First-principles data

orthorhombic Ge$_{3}$LaNi$_{5}$ [Cmcm], P at an interstitial site | r2SCAN (remark: with the framework broken) | single-atom phosphorus binding energy in the host -0.94 eV
tetragonal Ge$_{3}$Ta$_{5}$ [I4/mcm] | PBEsol | magnetic moment per atom 0.00 μ_B/atom
Zr3GeO8 [I-42m] | G0W0 from r²SCAN (with r²SCAN's spin-orbit coupling added) | calculated minimum direct band gap (G0W0+SOC) 6.33 eV | smallest vertical gap minus band gap by single-shot GW including spin-orbit effects 0.18 eV
triclinic Al$_{13}$Fe$_{2}$(11$\bar{2}$) surface [P$\bar{1}$] | r2SCAN | WF 4.05 eV